* W in Im-3m, free-standing 1.04 nm diameter [110] nanowire, 24 atoms per repeat: PBEsol on rescaled r²SCAN geometries largest local magnetic moment on any atom 0.06 μB, min. on-site moment μ_min (negative if antiparallel to μ_max) -0.01 μB, net magnetic moment per 24-atom cell (sum of atomic moments) 0.20 μB
* amorphous SiO2 with 4.1 OH/nm², reaction O-SiH2(NHtBu)* + H2O → O-SiH2(OH)* + tBuNH2 (co-reactant's ligand exchange; following O-H* + SiH2(NHtBu)2 → O-SiH2(NHtBu)* + tBuNH2; the grafted Si is bonded to one O of the surface), 1.45 nm² surface cell: rev-vdW-DF2//r²SCAN+rVV10 (remark: r2SCAN+rVV10 missed its lab check on barriers; a higher saddle may lie on the way; one patch of a glass that a learned potential made) surface reaction barrier from the adsorbed reactant, E_act 0.25 eV, TS energy vs. separated reactants -0.20 eV, max(Ej − Ei) over all states i and later states j of the reaction path, including the desorbed state 0.25 eV
* free pair of neutral germanium and xenon atoms, spin treatment: unrestricted, state: lowest found: scalar-relativistic ωB97M-V (remark: unlike r2SCAN's) N↑ − N↓ at 0.35 Å separation 2, N↑ − N↓ at 0.4 Å separation 2, N↑ − N↓ at 0.6 Å separation 2
* reaction Ir(MeCp)(chd)* + O* → Ir(cyclo[C(CH2)CHCHCHCH])(chd)* + OH* on Ir(111) precovered with 5.0 O per nm², 1.61 nm² cell, chd: 1,3-cyclohexadiene: rev-vdW-DF2 (remark: this method missed its lab check on clean surfaces' barriers) E_act vs. separately adsorbed reactants 1.23 eV
* gaseous Ni(O)H⁻, triplet, anion of: hydridooxonickel: r²SCAN-D4//ωB97X-D3(BJ) (remark: the singlet is spin-contaminated, so the true gap is probably about twice this) singlet–triplet splitting ΔEST (singlet minus triplet, no ZPE) 0.44 eV
* zinc-blende Ge0.5Si0.5, B_i: DD-RSH-CAM (remark: the guest may have taken a host atom's site; this charge state isn't settled) minimum B–Si interatomic distance in charge state +1 2.05 Å
* β-Si3N4(0001) (NH2: 6.0 nm⁻², NH: 6.0 nm⁻²), band of the N-H stretch of hydrogen-bonded NH2 bonded to two Si (the higher in wavenumber of 2 such; one mode per cell) at the reacting site before the step N-MoF5* + N2H4 → N-MoF4(NHNH2)* + HF (earlier: MoF6 binds at N-H and loses F as HF; one surface proton had also moved), cell area 1.5 nm²: rev-vdW-DF2 (remark: not checked against measurements) per-cell infrared absorption intensity for light polarized normal to the surface 140 km/mol
* bare Cu(111) surface against an AlN(0001) surface with mixed NH2/NH3 termination, three NH2 for every NH3 on the top Al atoms, initial uptake of dichlorobis(cyclopentadienyl)hafnium with no inhibitor, p_precursor = 10 Pa: transition-state theory on rev-vdW-DF2//r²SCAN+rVV10 (no better than guessing on published processes) (remark: this method missed its lab check on sticking probabilities; first steps on ideal surfaces, not a film's selectivity; the limits are for a further step that takes 1 s or no time; this approach missed its lab check on selectivity; uptake on AlN may be too high; uptake on Cu(111) may be too high) lower bound on log10 of the ratio of uptake rates, Cu(111) to AlN, at 150 °C 10.6, lower bound on log10 of the ratio of uptake rates, Cu(111) to AlN, at 250 °C 6.8, lower bound on log10 of the ratio of uptake rates, Cu(111) to AlN, at 350 °C 5.4, upper bound on log10 of the uptake-rate ratio, Cu(111) to AlN, at 150 °C 17.5, upper bound on log10 of the uptake-rate ratio, Cu(111) to AlN, at 250 °C 13.8, upper bound on log10 of the uptake-rate ratio, Cu(111) to AlN, at 350 °C 11.4